Computed values

When Sr$_5$SnS$_6$ (space group #12) is calculated with PET-MAD-S 1.6 (machine-learned potential), the energy of formation is -2.15 eV/atom. When a neutral Ga interstitial (Ga$_\text{i}$) in In$_6$GaBi (space group #123) (32-atom cell, chemical potentials of the pure elements) is calculated with hybrid DFT (HSE06) (remark: doubtful: it includes the strain energy of another functional's geometry), the defect formation energy is 0.61 eV. When a neutral Ga-on-Mg antisite (site 2 of 7) in Mg14GaSn (space group Amm2) (32-atom cell) is calculated with DFT-LDA, the density of states within about 0.4 eV of the Fermi level is 0.360 states/eV per atom. When a neutral vacant N site (Va$_\text{N}$) in MnFe$_2$ZnN (space group #123) (30-atom cell, chemical potentials of the pure elements) is calculated with vdW-DF2 (remark: doubtful: it includes the strain energy of another functional's geometry), the defect formation energy is 0.46 eV. When a Hg substitutional on Al (Hg$_\text{Al}$) (site 1 of 3) in Y$_2$Au$_3$Al$_4$Sn (space group #21) (sublattice concentration 1/12) is calculated with DFT (r2SCAN), the lattice constant a is 6.079 Å, the lattice constant b is 6.069 Å, the lattice constant c is 11.06 Å, the mean distance from the doped site to its 4 nearest neighbours is 2.760 Å and the change in volume per atom is 1.422 %. We ran DFT (PBEsol) on a F substitutional on O (F$_\text{O}$) (4-fold site) in LaSbO$_4$ (space group #15) (sublattice concentration 1/16) and found that its lattice constant a is 7.300 Å, its lattice constant b is 11.45 Å, its lattice constant c is 5.173 Å, its mean distance from the doped site to its 2 nearest neighbours is 2.378 Å and its change in volume per atom is 2.663 %. We ran hybrid DFT (HSE06) on ZnAl$_3$(110) surface (space group #123) (8.0 Å slab) (remark: doubtful) and found that its work function is 4.50 eV. When Fe$_5$Co$_4$ (space group #139) is calculated with DFT (r2SCAN), the volume is 11.4 Å³/atom. When CrOF3 (space group P41) is calculated with DFT-LDA, the calculated gap between filled and empty levels is 0.914 eV. We ran hybrid DFT (HSE06) on a neutral Se interstitial (Se$_\text{i}$) in Pb$_3$SSe$_2$ (space group #15) (36-atom cell, chemical potentials of the pure elements) and found that its defect formation energy is 1.58 eV. When a Mn substitutional on Ru (Mn$_\text{Ru}$) in RuCoCu$_2$ (space group #123) (sublattice concentration 1/9) is calculated with DFT (r2SCAN), the density of states within about 0.4 eV of the Fermi level is 0.753 states/eV per atom, the spin polarisation near the Fermi level is -13.58 %, the net spin moment of the cell is 28.45 μB and the largest spin moment on one atom is 3.546 μB. We ran DFT-LDA on a neutral vacant Ga site (Va$_\text{Ga}$) (site 4 of 6) in Ga$_6$AlP$_6$As (space group #160) (cell size N$_{atoms}$ = 42) (remark: doubtful) and found that its calculated widest gap near the Fermi level is 0.482 eV. We ran DFT-LDA on the (100) surface of Ti3In (space group I4/mmm) (6.0 Å film) and found that its density of states within about 0.2 eV of the Fermi level is 1.708 states/eV per atom. When a neutral vacant F site (Va$_\text{F}$) (3-fold site) in cotunnite-type MnF$_2$ (space group #62) (cell size N$_{atoms}$ = 24) is calculated with PBEsol+DMFT (remark: not the ground state), the largest lasting moment of a d shell in the paramagnet is 4.928 μB and the largest instantaneous moment of a d shell is 4.935 μB. When an ultrathin sheet of ZrSnSe$_4$ (space group #13) (1 ML) is calculated with DFT-LDA, the calculated band gap is 0.38 eV. We ran hybrid DFT (HSE06) on the (100) surface of CaMnF6 (space group C2/m) (11.7 Å film) and found that its electron affinity is 5.51 eV. We ran hybrid DFT (HSE06) on MgCoGe(100) surface (space group #129) (5.8 Å slab) and found that its density of states within about 0.2 eV of the Fermi level is 0.537 states/eV per atom. When Ge substituting for Si (4-fold site) in Sr2MgPd4Si3 (space group P-4m2) (1 in 12) is calculated with DFT (r2SCAN), the lattice constant a is 4.334 Å, the lattice constant c is 10.24 Å, the mean distance from the doped site to its 4 nearest neighbours is 2.674 Å and the change in volume per atom is 0.400 %. When a neutral Zn vacancy in Mg10Zn3Ga3 (space group P-62m) (32-atom cell) is calculated with DFT (PBEsol), the density of states within about 0.4 eV of the Fermi level is 0.380 states/eV per atom. We ran DFT (r2SCAN) on Au$_4$Ag$_3$In$_2$(100) surface (space group #12) (8.8 Å slab) and found that its work function is 4.26 eV. We ran hybrid DFT (HSE06) on a neutral vacant Y site (Va$_\text{Y}$) in Y$_2$TiPd$_9$ (space group #123) (24-atom cell, chemical potentials of the pure elements) (remark: doubtful: it includes the strain energy of another functional's geometry) and found that its defect formation energy is 5.72 eV. We ran PET-OMat-S (machine-learned potential) on Co$_3$GaAl$_2$Zn (space group #12) and found that its volume is 13.1 Å³/atom. We ran optPBE-vdW on AgCu$_3$(110) surface (space group #123) (9.5 Å slab) and found that its density of states within about 0.2 eV of the Fermi level is 0.304 states/eV per atom. When YInSe3 (space group P21/m) is calculated with SevenNet-0 (machine-learned potential) (remark: without LO-TO splitting), the top optical phonon is 230 cm-1.